DFT-r2SCAN run on LaAu4Sn6 (I-42m) finished: Bader partial charge averaged over La sites = 1.67 e, Bader partial charge averaged over Au sites = -1.02 e, Bader partial charge averaged over Sn sites = 0.40 e
DFT-r2SCAN run on BaCm(PO4)2 (C2/c) finished: Bader partial charge averaged over Ba sites = 1.73 e, Bader partial charge averaged over Cm sites = 2.41 e, Bader partial charge averaged over P sites = 3.87 e, Bader partial charge averaged over O sites = -1.49 e
DFT-r2SCAN run on Zr2MnNi9 (P4/mmm) finished: Bader partial charge averaged over Zr sites = 1.57 e, Bader partial charge averaged over Mn sites = 0.69 e, Bader partial charge averaged over Ni sites = -0.43 e
r²SCAN+rVV10 run on Ba8BiP4 (No. 216) finished: Bader partial charge averaged over Ba sites = 1.25 e, Bader partial charge averaged over Bi sites = -1.90 e, Bader partial charge averaged over P sites = -1.92 e
DFT-r2SCAN run on SrMg5Ni2 (No. 71) finished: Bader partial charge averaged over Sr sites = 1.32 e, Bader partial charge averaged over Mg sites = 1.15 e, Bader partial charge averaged over Ni sites = -3.53 e
DFT-r2SCAN run on Rh2O2F3 (C2/c) finished: Bader partial charge averaged over Rh sites = 1.71 e, Bader partial charge averaged over O sites = -0.81 e, Bader partial charge averaged over F sites = -0.60 e
DFT-r2SCAN run on Zr3AsP2 (P63/mmc) finished: Bader partial charge averaged over Zr sites = 1.70 e, Bader partial charge averaged over As sites = -1.51 e, Bader partial charge averaged over P sites = -1.80 e
DFT-r2SCAN run on Hf6Zn5Al (No. 71) finished: Bader partial charge averaged over Hf sites = 0.98 e, Bader partial charge averaged over Zn sites = -1.00 e, Bader partial charge averaged over Al sites = -0.91 e
r²SCAN+rVV10 run on C13H13NO3S (No. 2) finished: Bader partial charge averaged over C sites = 0.07 e, Bader partial charge averaged over H sites = 0.11 e, Bader partial charge averaged over O sites = -1.33 e, Bader partial charge averaged over N sites = -1.43 e, Bader partial charge averaged over S sites = 3.13 e
DFT-r2SCAN run on ZrAgZn14 (No. 38) finished: Bader partial charge averaged over Zr sites = 1.30 e, Bader partial charge averaged over Ag sites = -0.43 e, Bader partial charge averaged over Zn sites = -0.06 e
DFT-r2SCAN run on Ti5NbAl2 (No. 139) finished: Bader partial charge averaged over Ti sites = 0.68 e, Bader partial charge averaged over Nb sites = -1.37 e, Bader partial charge averaged over Al sites = -1.01 e
DFT-r2SCAN run on Mo2IrPd (No. 25) finished: Bader partial charge averaged over Mo sites = 0.75 e, Bader partial charge averaged over Ir sites = -0.92 e, Bader partial charge averaged over Pd sites = -0.59 e
DFT-r2SCAN run on Ca2LaAu2 (No. 11) finished: Bader partial charge averaged over Ca sites = 1.32 e, Bader partial charge averaged over La sites = 1.25 e, Bader partial charge averaged over Au sites = -1.95 e
DFT-r2SCAN run on ZrPd2Pt (Cmcm) finished: Bader partial charge averaged over Zr sites = 1.87 e, Bader partial charge averaged over Pd sites = -0.46 e, Bader partial charge averaged over Pt sites = -0.94 e
DFT-r2SCAN run on Ac2SeF4 (R-3m) finished: Bader partial charge averaged over Ac sites = 2.37 e, Bader partial charge averaged over Se sites = -1.38 e, Bader partial charge averaged over F sites = -0.84 e
r²SCAN+U run on Rb2Pu2Br7 (No. 65) finished: Bader partial charge averaged over Rb sites = 0.86 e, Bader partial charge averaged over Pu sites = 1.77 e, Bader partial charge averaged over Br sites = -0.75 e
DFT-r2SCAN run on Sr2AgIn3 (No. 8) finished: Bader partial charge averaged over Sr sites = 1.35 e, Bader partial charge averaged over Ag sites = -0.83 e, Bader partial charge averaged over In sites = -0.62 e
DFT-r2SCAN run on La2Ag3ZnSn4 (P-4m2) finished: Bader partial charge averaged over La sites = 1.54 e, Bader partial charge averaged over Ag sites = -0.60 e, Bader partial charge averaged over Zn sites = -0.02 e, Bader partial charge averaged over Sn sites = -0.32 e
DFT-r2SCAN run on SrAg2In (No. 62) finished: Bader partial charge averaged over Sr sites = 1.39 e, Bader partial charge averaged over Ag sites = -0.65 e, Bader partial charge averaged over In sites = -0.09 e
r²SCAN+rVV10 run on K2HgI3Br (No. 40) finished: Bader partial charge averaged over K sites = 0.84 e, Bader partial charge averaged over Hg sites = 0.48 e, Bader partial charge averaged over I sites = -0.50 e, Bader partial charge averaged over Br sites = -0.65 e
DFT-r2SCAN run on CoCuZnGa (No. 99) finished: Bader partial charge averaged over Co sites = -0.24 e, Bader partial charge averaged over Cu sites = -0.17 e, Bader partial charge averaged over Zn sites = 0.18 e, Bader partial charge averaged over Ga sites = 0.23 e
r²SCAN+rVV10 run on CuSbS2 (No. 15) finished: Bader partial charge averaged over Cu sites = 0.38 e, Bader partial charge averaged over Sb sites = 1.22 e, Bader partial charge averaged over S sites = -0.80 e
DFT-r2SCAN run on CaAu2Zn3 (No. 191) finished: Bader partial charge averaged over Ca sites = 1.44 e, Bader partial charge averaged over Au sites = -0.93 e, Bader partial charge averaged over Zn sites = 0.14 e
DFT-r2SCAN run on Ti3MnPd2Al3 (No. 189) finished: Bader partial charge averaged over Ti sites = 1.14 e, Bader partial charge averaged over Mn sites = -1.83 e, Bader partial charge averaged over Pd sites = -1.96 e, Bader partial charge averaged over Al sites = 0.77 e
r²SCAN+U run on NaCaPuBr6 (P-31c) finished: Bader partial charge averaged over Na sites = 0.89 e, Bader partial charge averaged over Ca sites = 1.57 e, Bader partial charge averaged over Pu sites = 1.96 e, Bader partial charge averaged over Br sites = -0.74 e
r²SCAN+rVV10 run on Zr3Te2S4 (No. 156) finished: Bader partial charge averaged over Zr sites = 2.03 e, Bader partial charge averaged over Te sites = -0.79 e, Bader partial charge averaged over S sites = -1.13 e
DFT-r2SCAN run on Zr3Cu (Cmcm) finished: Bader partial charge averaged over Zr sites = 0.54 e, Bader partial charge averaged over Cu sites = -1.62 e
DFT-r2SCAN run on Co5Ga3Ge2 (No. 63) finished: Bader partial charge averaged over Co sites = -0.18 e, Bader partial charge averaged over Ga sites = 0.31 e, Bader partial charge averaged over Ge sites = -0.02 e
r²SCAN+rVV10 run on Hf2Te3 (P21/m) finished: Bader partial charge averaged over Hf sites = 1.56 e, Bader partial charge averaged over Te sites = -1.04 e
DFT-r2SCAN run on Mg2Ag12Ga7 (No. 147) finished: Bader partial charge averaged over Mg sites = 1.56 e, Bader partial charge averaged over Ag sites = -0.24 e, Bader partial charge averaged over Ga sites = -0.03 e
r²SCAN+rVV10 run on RhZrTe2 (No. 14) finished: Bader partial charge averaged over Rh sites = -0.71 e, Bader partial charge averaged over Zr sites = 1.64 e, Bader partial charge averaged over Te sites = -0.47 e
DFT-r2SCAN run on La12MgNi6 (Im-3) finished: Bader partial charge averaged over La sites = 0.81 e, Bader partial charge averaged over Mg sites = -0.99 e, Bader partial charge averaged over Ni sites = -1.36 e